DFT results

We ran HSE06 on Cu on Si's site near the interface of pseudomorphic Si0.75Ge0.25 on Si(001) (Si side of interface 1, 2.0 Å in, site bound to 4 Si) (remark: one site in one model; one charge is only metastable) and found that its optical (vertical) defect level for charge +1 → 0, referenced to the valence band edge of Si0.75Ge0.25 is 0.00 eV, its lattice relaxation energy following the vertical +1 → 0 transition is 0.09 eV, its optical (vertical) defect level for charge 0 → +1, referenced to the valence band edge of Si0.75Ge0.25 is -0.17 eV, its lattice relaxation energy following the vertical 0 → +1 transition is 0.07 eV and its ΔQ (+1/0) is 1.9 amu^½ Å. We ran HSE06 on a vacant Si site near the interface between a SiO2 overlayer and Si0.75Ge0.25(110) constrained to the in-plane lattice of Si (8.7 Å from interface 1 on the Si0.75Ge0.25 side, at a site with 3 Ge and 1 Si nearest neighbours) (remark: one site in one model; this method missed its lab check) and found that its optical (vertical) defect level for charge 0 → -1, referenced to the valence band edge of Si0.75Ge0.25 is 0.73 eV, its lattice relaxation energy following the vertical 0 → -1 transition is 0.13 eV, its optical (vertical) defect level for charge -1 → 0, referenced to the valence band edge of Si0.75Ge0.25 is 0.39 eV, its lattice relaxation energy following the vertical -1 → 0 transition is 0.20 eV and its ΔQ (0/-1) is 3.7 amu^½ Å.